Simulation summary

Formula  Symmetry  Theory  Remark  Magnetic moment [μB/atom]
hafnium telluride (Hf3Te2)  P-3m1, no. 164  optB86b-vdW  -  0.00
Ge3 Ho4 Si1  Pmm2, no. 25  r2SCAN  4f moments left out  0.00
ScWTc2 intermetallic  Fm-3m, no. 225  r2SCAN  the magnetic order is undecided  0.07
copper tin telluride (Cu2SnTe3)  Imm2, no. 44  r2SCAN  -  0.00
La8BiSc7O24  P-1  HSE06  -  0.00
MoCr2 intermetallic  Fd-3m, no. 227  r2SCAN  -  0.00
plutonium nickel carbide (PuNiC2)  Amm2, no. 38  r2SCAN  -  0.00
magnesium mercury iron sulfide (Mg3Hg12FeS16)  I-43m, no. 217  r²SCAN+rVV10  the magnetic order is undecided  0.00
HfNi2ZnAl4 intermetallic  I4/mmm, no. 139  r2SCAN  -  0.00
Cs8 Cu16 Pt1 Se32 V7  P1, no. 1  r²SCAN+rVV10  the magnetic order is undecided  0.02
CaNi2F6  P-31m  r2SCAN  the magnetic order is undecided  0.44
Cu2 Ge1 S1 Te3 Zn1  P1, no. 1  r2SCAN  -  0.00
Li9AgCd2 intermetallic  P-3m1, no. 164  r²SCAN+rVV10  -  0.00
praseodymium scandium molybdenum oxide (PrSc15Mo8O48)  Fmm2, no. 42  r²SCANh  4f moments left out  0.00
ScZr  P-6m2  PBEsol  -  0.00
Ag1 As1 In2 Se2  I-4m2, no. 119  r2SCAN  -  0.00